Simulation summary

Q: What does PET-MAD-S 1.6+D3(BJ) (machine-learned potential) give for P4Se4Br3Cl (Cm)?
A: The formation energy is -0.2 eV per atom.

Task: estimate the HISS result for zirconium disulfide (P6<sub>3</sub>mc) (+3% uniaxial strain along [11-20], other dimensions held).
Answer: computed band gap 2.3 eV
As measured, ZrS2 (P-3m1) has a band gap of 1.68 eV (n-type).

Task: estimate the PET-OMat-S+D3(BJ) (machine-learned potential) result for Li<sub>3</sub>WO<sub>3</sub>F<sub>3</sub> (R3).
Answer: shear modulus (Hill average) 32.59 GPa, Young's modulus (Hill average) 83.92 GPa, elastic constant C11 122.6 GPa, elastic constant C12 36.92 GPa, elastic constant C13 38.56 GPa and elastic constant C33 119.4 GPa

Q: What does MACE-MPA-0 (machine-learned potential) give for TiNb<sub>2</sub>Ga (P4<sub>2</sub>/mmc)?
A: The shear modulus (Hill average) is 58.02 GPa, the Young's modulus (Hill average) is 151.0 GPa, the elastic constant C11 is 253.1 GPa, the elastic constant C12 is 72.38 GPa, the elastic constant C13 is 74.96 GPa and the elastic constant C33 is 196.6 GPa.

Q: What does SevenNet-0 (machine-learned potential) give for ordered PdSi<sub>0.75</sub>Ge<sub>0.25</sub> (Pm) (remark: doubtful: it relaxed to a cell whose proportions differ from the given one's by over 8%)?
A: The formation energy is -0.5 eV per atom.

Task: estimate the r²SCAN result for BaMn<sub>2</sub>NAs (I4mm) (remark: doubtful).
Answer: formation energy -0.5 eV per atom

Task: estimate the r²SCAN result for Co<sub>2</sub>HfSi<sub>2</sub> (I4/mmm) (+2.4% shear strain between [100] and [001]).
Answer: mean distance to the nearest neighbour 2.334 Å, shortest distance from Hf to its first shell of neighbours 2.838 Å and longest distance from Hf to its first shell of neighbours 3.060 Å

Q: What does GGA-PBEsol give for BaAg<sub>2</sub>Cl<sub>8</sub> (I422)?
A: The formation energy is -0.9 eV per atom.

Q: What does r²SCAN give for barium oxide (P4<sub>2</sub>/mnm)?
A: The energy relative to the rocksalt structure is 96.32 meV/atom.

Task: estimate the HSE result for GaAuBi2 (R3m) (at 6 GPa).
Answer: lowest optical phonon at the zone centre (negative if imaginary) 15.15 cm⁻¹

Q: What does GGA-PBEsol give for MgFe<sub>2</sub>O<sub>3</sub> (C2/m) (at 4.5 GPa) (remark: not the ground state)?
A: The volume is 9 Å³ per atom.

Q: What does GGA-PBEsol give for stannite-type SnHgCu₂Te₄ (+1.5% biaxial strain in the (001) plane)?
A: The energy relative to the unstrained cell is 2.166 meV/atom and the mean in-plane stress, positive in tension is 0.783 GPa.

Q: What does GGA-PBEsol give for BSi2Bi (I-42d)?
A: The density of states within about 0.2 eV of the Fermi level is 0.160 states/eV per atom, the shear modulus (Hill average) is 49.69 GPa, the Young's modulus (Hill average) is 125.6 GPa, the elastic constant C11 is 145.6 GPa, the elastic constant C12 is 55.33 GPa and the elastic constant C13 is 67.10 GPa.

Q: What does HSE12s give for Rb<sub>2</sub>K<sub>2</sub>SeS (Pmn2<sub>1</sub>)?
A: The hole mass (harmonic mean over directions) is 1.743 m_e, the shear modulus (Hill average) is 9.41 GPa, the Young's modulus (Hill average) is 24.15 GPa, the highest zone-centre vibration of the computed cell is 188.2 cm⁻¹, the energy of mixing from RbKS and RbKSe in the Pnma structure is 3.335 meV/atom and the Poisson's ratio (Hill average) is 0.283.

Q: What does r²SCAN give for Cd<sub>2</sub>YBiO<sub>6</sub> (R3)?
A: The hole mass (harmonic mean over directions) is 3.446 m_e.

Task: estimate the HLE17 result for Ti<sub>3</sub>Ru (Immm) (+1% biaxial strain in the (001) plane).
Answer: computed band gap 0.0 eV